TM predicts that In3Al3N2As4 (P3m1) has a density of states within about 0.4 eV of the Fermi level of 0.062 states/eV per atom.

DFT-HSE06 gives NpRh2Ge2 (I4/mmm) a density of states within about 0.4 eV of the Fermi level of 0.331 states/eV per atom, a spin polarisation near the Fermi level of 5.97 % and a largest spin moment on one atom of 3.878 μB.

DFT (LDA) predicts that a substitutional Au impurity at the Zn site (Au$_\text{Zn}$) in Sc$_{4}$ZrZn (No. 123) (1/4 substitution) has a density of states within about 0.4 eV of the Fermi level of 1.418 states/eV per atom.

DFT-r2SCAN predicts that Hf6O (R-3) has a density of states within about 0.4 eV of the Fermi level of 0.501 states/eV per atom.

DFT-PBEsol predicts that Sr2Au3 (Cmcm) has a density of states within about 0.4 eV of the Fermi level of 0.419 states/eV per atom.

HSEsol predicts that a neutral Zr-on-Ti antisite (site 3 of 5) in Zr2Ti6Si7Ge (Cm) (32-atom cell) has a density of states within about 0.4 eV of the Fermi level of 0.259 states/eV per atom.

HISS predicts that CaCu$_{2}$Al (No. 166) has a density of states within about 0.4 eV of the Fermi level of 0.329 states/eV per atom.

DFT (LDA) predicts that a neutral V-on-Mo antisite (site 2 of 3) in Mo3VSe3Te5 (P3m1) (36-atom cell) has a density of states within about 0.4 eV of the Fermi level of 0.396 states/eV per atom, a spin polarisation near the Fermi level of -7.78 %, a net spin moment of the cell of 2.629 μB and a largest spin moment on one atom of 1.140 μB.